{"formula": "BaCu₂In(11-20)", "sg": "R-3m, #166", "case": "film 4.5 angstroms in thickness", "xc": "rev-vdW-DF2", "density of states N(E) averaged over approximately EF ± 0.2 eV [states/eV per atom]": 0.909}
{"formula": "Mg₄PtSi₂", "sg": "R-3m, #166", "xc": "HISS", "density of states N(E) averaged over approximately EF ± 0.2 eV [states/eV per atom]": 0.322}
{"formula": "VCo3", "sg": "Pm-3m", "case": "(311) surface, 6.3 Å film", "xc": "GGA-PBEsol", "remark": "doubtful", "density of states N(E) averaged over approximately EF ± 0.2 eV [states/eV per atom]": 1.121, "degree of spin polarisation around EF [%]": -49.20, "maximum local spin moment [Bohr magnetons]": 1.462}
{"formula": "MgRhCuSn", "sg": "F-43m", "xc": "LDA", "density of states N(E) averaged over approximately EF ± 0.2 eV [states/eV per atom]": 0.413, "average Fermi velocity [10⁵ m/s]": 7.883}
{"formula": "Sc₃ZnN", "sg": "Cmcm, #63", "xc": "HISS", "density of states N(E) averaged over approximately EF ± 0.2 eV [states/eV per atom]": 0.560}
{"formula": "Nb7Mo", "sg": "I4/mmm", "case": "(100) surface, 4.6 Å film", "xc": "HSE", "density of states N(E) averaged over approximately EF ± 0.2 eV [states/eV per atom]": 0.951}
{"formula": "PuPt₂Si₂(100)", "sg": "P4/nmm, #129", "case": "film 4.2 angstroms in thickness", "xc": "GGA-PBEsol", "remark": "not the ground state", "density of states N(E) averaged over approximately EF ± 0.2 eV [states/eV per atom]": 2.410, "degree of spin polarisation around EF [%]": 70.19}
{"formula": "CaIr₂Sn₂(110)", "sg": "P4/nmm, #129", "case": "film 8.7 angstroms in thickness", "xc": "HSE", "density of states N(E) averaged over approximately EF ± 0.2 eV [states/eV per atom]": 0.369}
{"formula": "CoPdNi₂(110)", "sg": "P4/mmm, #123", "case": "film 3.6 angstroms in thickness", "xc": "GGA-PBEsol", "density of states N(E) averaged over approximately EF ± 0.2 eV [states/eV per atom]": 1.410, "maximum local spin moment [Bohr magnetons]": 1.955}
{"formula": "La₈Zn", "case": "(110) film, ≈8-Å-thick layer, film plane {100} in the underlying cubic frame, outermost La exchanged for Ce", "xc": "GGA-PBEsol", "density of states N(E) averaged over approximately EF ± 0.2 eV [states/eV per atom]": 4.941, "degree of spin polarisation around EF [%]": 66.19, "maximum local spin moment [Bohr magnetons]": 1.137}
{"formula": "Sc2MnFeCGe2", "sg": "Cm", "case": "(010) surface, 7.3 Å film", "xc": "r²SCAN", "density of states N(E) averaged over approximately EF ± 0.2 eV [states/eV per atom]": 0.508, "degree of spin polarisation around EF [%]": 16.04, "maximum local spin moment [Bohr magnetons]": 3.013}
{"formula": "YbMn₂Ge₂(100)", "sg": "I4/mmm, #139", "case": "film 7.8 angstroms in thickness", "xc": "r²SCAN", "remark": "4f moments left out", "density of states N(E) averaged over approximately EF ± 0.2 eV [states/eV per atom]": 0.692, "degree of spin polarisation around EF [%]": -17.73, "maximum local spin moment [Bohr magnetons]": 3.492}
{"formula": "Co₂AgAl₃", "sg": "P4/mmm, #123", "xc": "HSE", "density of states N(E) averaged over approximately EF ± 0.2 eV [states/eV per atom]": 0.320}
{"formula": "Y2PtAg", "sg": "P4/mmm", "xc": "HSE", "remark": "doubtful", "density of states N(E) averaged over approximately EF ± 0.2 eV [states/eV per atom]": 0.614}
{"formula": "CsCo₂P₂(100)", "sg": "I4/mmm, #139", "case": "film 3.6 angstroms in thickness", "xc": "r²SCAN", "density of states N(E) averaged over approximately EF ± 0.2 eV [states/eV per atom]": 1.059}
{"formula": "CrAl", "case": "(110) film, thickness ~11 Å, Ga replacing the outermost Al atoms", "xc": "GGA-PBEsol", "remark": "doubtful", "density of states N(E) averaged over approximately EF ± 0.2 eV [states/eV per atom]": 0.764, "degree of spin polarisation around EF [%]": 1.61, "maximum local spin moment [Bohr magnetons]": 2.334}